Cl diffusion along the coincidence interface of Cu(111) with Al-terminated α-Al₂O₃(0001), commensurate 13:4 interface supercell, rotated 13.9°, Al₂O₃ strained -4.2%/-4.2% by r2SCAN (remark: this method missed its lab check; an idealized interface; the cell's two interfaces act on each other across the thin layer) → migration energy of the Cl–vacancy pair on Cu sites along [-101] 1.69 eV, migration energy of the Cl–vacancy pair on Cu sites along [1-21] 1.69 eV